Simulation summary

Compound; Space group; Case; Functional; Remark; Result
reaction CN* → C* + N* on N-terminated ε-TaN(10-11); -; -; harmonic transition-state theory on optB88-vdW//rev-vdW-DF2; the same calculation in rev-vdW-DF2 missed its lab check on barriers; "log10 of the forward rate constant in s⁻¹ at 200 °C -9.8; log10 of the forward rate constant in s⁻¹ at 300 °C -5.8; log10 of the forward rate constant in s⁻¹ at 400 °C -3.0; log10 of the reverse rate coefficient in s⁻¹ per surface site at 300 °C, for unit coverages of the reacting species -5.7"
aminated m-HfO2(001) (3.8 bridging NH2/nm², 3.8 bridging OH/nm²); -; etch step *Hf + *OH + HF(g) + H2O(g) → *Hf-F + H2O(g) + H2O(g) (HF turning OH into H2O, with H2O as the proton's relay), periodic surface cell, 1.06 nm² in area; r2SCAN+rVV10; the surface is metastable, as it has a lower form; "zero-point energy correction to the activation barrier, relative to the adsorbed state -0.10 eV; zero-point vibrational energy correction to the TS energy, with separated reactants as the zero of energy 0.08 eV; ZPE correction to the co-adsorption energy of the two molecules in the pre-reaction state 0.18 eV"
gas-phase dissociation TiCp(NH2) → TiCp + NH2; -; -; r2SCAN-D4//ωB97X-D3(BJ); "not checked against measurements; a ground state's spin is unsure"; bond cleavage energy at 0 K 4.16 eV
4H-SiC; -; N_i-O_i complex, 4H polytype, charge +1, Cs symmetry, local vibrational mode: the highest of 5 found about its light atoms; RPBE at r2SCAN's lattice; -; harmonic frequency 1313 cm^-1
gaseous AlH2(tBu); -; name: (tert-butyl)dihydridoaluminium; PBE0-D3(BJ)//ωB97X-D3(BJ); not checked against measurements; "EA_adiab 0.47 eV; vertical detachment energy of the anion 1.10 eV"
gaseous WFCl4; -; name: tetrachlorofluorotungsten; r2SCAN-D4//ωB97X-D3(BJ); not checked against measurements; "vertical ionization potential 8.59 eV; adiabatic IP 8.37 eV; EA_v 2.64 eV; EA_adiab 2.93 eV; vertical detachment energy of the anion 3.18 eV"
non-crystalline In–Ga–Zn oxide with [In]:[Ga]:[Zn] = 1:2:1; -; "Ga atom (with a share of the trapped electrons; neighbours O at 1.86, 1.99, 2.03 and 2.07 Å; nearest metal Ga at 2.61 Å; 1.84 Å from the defect) at an O vacancy (charge 0; the missing O was bonded to 3 Ga; nearest metals Ga at 1.6 Å, Ga at 1.8 Å, Ga at 2.4 Å, Zn at 2.7 Å and Ga at 3.5 Å)"; HSE06 ΔSCF on r2SCAN geometries; "not checked against measurements; a learned potential made the glass"; ΔEB(Ga 2p) with respect to the pristine-film Ga average -0.34 eV
the gas-phase ion-pair formation e⁻ + Si(iBu)F2 → SiF2⁻ + iBu⁺ (rearranged) + e⁻; -; -; CCSD(T)//ωB97X-D3(BJ); not checked against measurements; minimum energy thermochemically required for the reaction at 0 K 7.96 eV
amorphous SiO2 with 4.1 OH per nm²; -; "reaction [C2F3O2]* + HfCl4 → Cl* + [C2F3O2]HfCl3 at a full inhibitor layer of CF3COOH (bound by CF3COOH + OH* → C2O2F3* + H2O; 3.4 per nm²), less one molecule per cell,, 1.45 nm² cell"; r2SCAN+rVV10; "one patch of a glass that a learned potential made; the slab has a lower form"; "Bader charge on the reacting Si atom in the transition state 3.25 e; Bader charge on the reacting O atom in the transition state -1.33 e; Bader charge on the reacting Hf atom in the transition state 2.49 e; Bader charge on the reacting Cl atom in the transition state -0.71 e"
Al(CH3)2 + H2 abstraction channel of the gas-phase H + AlH(CH3)2 reaction; -; -; transition-state theory with Eckart tunneling on r2SCAN-D4//ωB97X-D3(BJ); "in ωB97M-V at 300 °C it's limited by collisions, so only an upper bound; overstated, as the saddle lies below the reactants"; "log₁₀ of the rate coefficient in cm³ molecule⁻¹ s⁻¹ at 100 °C in the high-pressure limit -8.7; log₁₀ of the rate coefficient in cm³ molecule⁻¹ s⁻¹ at 200 °C in the high-pressure limit -8.6; log₁₀ of the rate coefficient in cm³ molecule⁻¹ s⁻¹ at 300 °C in the high-pressure limit -8.6; log₁₀ of the rate coefficient in cm³ molecule⁻¹ s⁻¹ at 400 °C in the high-pressure limit -8.5"
Si2N2O; Cmc2_1, No. 36; V_N-H_i complex, charge -1, spin 1/2, about C1 symmetry, nucleus: Si with 1 H at 1.54 Å, 1 O at 1.66 Å and 2 N at 1.78 to 1.81 Å, with the most spin; r2SCAN on HSE06 geometries; this charge is never the stable one; integrated spin magnetization in the atom's Voronoi volume 0.252 electrons
CaF2; Fm-3m; As on Ca's site; r2SCAN meta-GGA; -; "number of unpaired electrons in the +3 charge state 0.0; number of unpaired electrons in the +1 charge state 0.0; number of unpaired electrons in the 0 charge state 1; number of unpaired electrons in the -1 charge state 0.0; number of unpaired electrons in the -2 charge state 1; number of unpaired electrons in the -3 charge state 0.0"
polar orthorhombic (Pca21) Hf0.5Zr0.5O2 with La on 6.25% of the cation sites and compensating vacancies on 1.56% of the O sites; -; clamped to the polar phase's (001) plane at +2% biaxial strain, in its own lowest orientation, one quasi-random Hf15Zr15La2O63 cell; DFT (PBEsol); not checked against measurements; "shortest axis of the pseudocubic unit cell 5.004 Å; intermediate pseudocubic lattice constant 5.161 Å; largest of the three pseudocubic cell lengths 5.377 Å"
zinc at the coincidence-lattice interface of molybdenum (110) with the aluminum-terminated (0001) face of α-phase Al2O3; -; 1 solute per 0.77 nm², 11:4 surface unit cell match, twist angle 7.1°, Al2O3 strain 2.4% and -3.9%; RPBE; "not checked against measurements; an idealized interface, with no sites tried inside the Al2O3; the cell's two interfaces act on each other across the thin layer"; segregation energy at the most stable site, relative to a substitutional site in bulk Mo (negative = favorable segregation) -0.91 eV
freestanding Al2O3 thin film with (001) surfaces and 6 cation layers derived from the bulk θ structure (C2/m); -; 11.8 × 2.9 × 5.6 Å cell setting, 2×1 lateral supercell, uptake of 1 H2O per 34 Å² of each surface; r2SCAN+rVV10; not checked against measurements; "average bond length d_avg in cation layer 1 from the surface (mean of both sides of the slab) 1.860 Å; average bond length d_avg in cation layer 2 from the surface (mean of both sides of the slab) 1.850 Å; average bond length d_avg in cation layer 3 from the surface (mean of both sides of the slab) 1.850 Å"
amorphous InGaZnO4 of low density (5.53 g/cm³); -; O atom (bonded to 1 In, 1 Ga and 1 Zn at 1.81 to 2.10 Å) (the lower in coupling of 2 such), defect-free, quenched sample 1; HSE06 on r2SCAN geometries; "such values missed their lab check; a learned potential made the glass"; ¹⁷O C_Q 4.59 MHz
a-In-Zn-O (cation ratio In:Zn = 2:1); -; "Zn atom (bonded to 4 O; 3.02 Å from the defect) at an O vacancy holding two H (charge 0; as two H on metals; the missing O was bonded to 2 In and 2 Zn; nearest metals In at 2.1 Å, Zn at 2.2 Å, Zn at 2.3 Å, In at 2.3 Å and Zn at 3.3 Å)"; r2SCAN meta-GGA; "not checked against measurements; a learned potential made the glass; with the core hole its sign may differ"; "Zn 1s binding energy shift in the initial-state approximation, relative to the Zn mean in the pristine film 0.25 eV; initial-state contribution to the Zn 1s binding energy shift, referenced to the same atom with no defect present 0.05 eV"
gaseous SnOBr⁻; -; singlet, anion of: bromooxotin; ωB97X-D3(BJ); -; "harmonic wave number ν̃ of vibration 1 of 3 in order of increasing energy 134 cm^-1; harmonic wave number ν̃ of vibration 2 of 3 in order of increasing energy 186 cm^-1; harmonic wave number ν̃ of vibration 3 of 3 in order of increasing energy 813 cm^-1"
ScOs3B4; Cmcm, No. 63; structure optimized with r2SCAN, axes chosen so that b > c > a; PBEsol + Boltzmann transport with a constant relaxation time; "the same calculation in r2SCAN missed its lab check on Hall coefficients for a constant mean free path; the mean Hall coefficient's sign depends on the scattering that is assumed; so anisotropic that a polycrystal's value can lie far from the mean; numerically unsure, as it hardly conducts in one direction"; "normal Hall coefficient at 295 K (low field along a, negative for n-type conduction) 3.75 ×10⁻¹⁰ m³/C; normal Hall coefficient at 295 K (low field along b, negative for n-type conduction) 0.414 ×10⁻¹⁰ m³/C; low-field ordinary Hall coefficient RH at 295 K for B ∥ c -10.6 ×10⁻¹⁰ m³/C; ordinary Hall coefficient R0 in the weak-field limit at 295 K, averaged over directions (negative for electron-like carriers) -2.15 ×10⁻¹⁰ m³/C"
CaTiO3 (perovskite, 8 f.u.) with La-for-Ca substitution (×2) and Ca vacancy (×1); -; lowest arrangement found, stress-free, space group Pmm2, pseudocubic axes a ≤ b ≤ c, single domain at 0 K and fixed strain; DFT (PBEsol); "the same calculation in r2SCAN+rVV10 missed its lab check; the perovskite cell's tilts and polarity may come from its cation order; a very soft mode makes the permittivity uncertain along one axis; the cell is polar, so this may be a frozen ferroelectric's response; r2SCAN+rVV10 overestimates undoped CaTiO3's permittivity"; "average static dielectric constant 115; static dielectric constant along a 189; εb(0) 110; c-axis static dielectric constant 44.9"
Ge4Se3S; P-1, No. 2; F_Se center, ordered alloy, Wyckoff position 2i, coordinated by 3 Ge at an average distance of 2.57 Å; r2SCAN+rVV10 with HSE06 band edges; this method missed its lab check on levels; "zero-phonon line energy E_ZPL for capture of an electron by the defect with charge 0 0.79 eV; structural relaxation energy after a defect of charge 0 captures an electron 0.21 eV; mean energy of the phonons coupled to electron capture by a center of charge 0 22 meV; HR factor S, lower limit (e⁻ capture, charge state 0) 9.8; classical activation energy for non-radiative electron capture by a centre of charge 0 0.39 eV; photoluminescence linewidth at 300 K for recombination of a conduction-band electron with the defect in charge state 0 0.25 eV"
reaction Ni(iPr-dad)2(g) + SiCl4(g) + 2 H2(g) → NiSi(s) + 2 CH3C(CH2)NH2(g) + 2 CH2CNH(g) + 3 C2H4(g) + 4 HCl(g); -; iPr-dad: 1,4-diisopropyl-1,4-diazabutadiene; optB88-vdW//rev-vdW-DF2; this method missed its lab check, putting depositions too far uphill; "ΔE_elec of reaction 8.66 eV; ΔG_rxn (200 °C, each gas at 1 bar) 2.12 eV; ΔG_rxn (300 °C, each gas at 1 bar) 0.87 eV; ΔG_rxn (400 °C, each gas at 1 bar) -0.37 eV"
clean (110) surface of molybdenum; -; "reaction MoCl5 → MoCl5* (between the inhibitors) at a full inhibitor layer of 1-hexyne (bound by BuCCH → C6H9* + ½ H2; 5.9 per nm²), less one molecule per cell,, 1.54 nm² supercell, gas pressure 10 Pa"; transition-state theory on optB88-vdW//r2SCAN+rVV10; "not checked against measurements; from a constrained structure, not a true saddle; the adsorbed precursor is ionized, so this holds only at about one per cell; the product can fall back, so it assumes a further step that takes 1 s; the top may be a constrained point on the way into the layer; with estimated vibrations"; "log10 of the site-normalized net reaction rate in s⁻¹ at 250 °C, with competing channels neglected 0.0; log10 of the site-normalized net reaction rate in s⁻¹ at 400 °C, with competing channels neglected -3.2; log10 of the site-normalized net reaction rate in s⁻¹ at 550 °C, with competing channels neglected -5.1"
the gas-phase dissociative electron attachment e⁻ + YBr → Y + Br⁻; -; -; PBE0-D3(BJ)//ωB97X-D3(BJ); "not checked against measurements; an atom's spin-orbit lowering may be too small"; minimum energy thermochemically required for the reaction at 0 K 1.19 eV